SrSeF6 in Fm-3m
functional: r²SCAN
formation energy per atom: -2.60 eV per atom